Computed values

[HSE] Al2GaAs3 (Cmc21, orthorhombic) (remark: doubtful: it includes the strain energy of another functional's geometry): energy of mixing from GaAs and AlAs in the P63mc structure = 1.867 meV/atom
[LDA] In2Ga5As7 (P1, triclinic), neutral v_In (site 2 of 2), 28-atom cell, μi = μi(pure element) (remark: doubtful: it includes the strain energy of another functional's geometry): formation energy = 3.72 eV
[GGA-PBEsol] TiGeSi (Fdd2), (100) surface, 6.1 Å film: mean distance to the nearest neighbour = 2.508 Å, distance between the film's outermost nuclei = 5.104 Å, shortest distance between two atoms = 2.463 Å
[GGA-PBEsol] Ga2AlN2P (P3m1), Zn substituting for Al (3-fold site), 1 in 6: lattice constant a = 3.341 Å, lattice constant c = 16.93 Å, mean distance from the doped site to its 3 nearest neighbours = 2.130 Å, change in volume per atom = -0.162 %